tetragonal MgSiAs2(001) deposited on cubic GaAs(100), fit 2 / HSE06 hybrid DFT (remark: not checked against measurements) / conduction offset (film less substrate): 0.13 eV
AlOCl (Pmmn), holes / HSE06 + SOC / Seebeck coefficient at 300 K (doping 1e+18 per cm³): 686 μV/K / Seebeck coefficient at 300 K (doping 1e+19 per cm³): 488 μV/K / Seebeck coefficient at 300 K (doping 1e+20 per cm³): 293 μV/K / Seebeck coefficient at 300 K (doping 1e+21 per cm³): 123 μV/K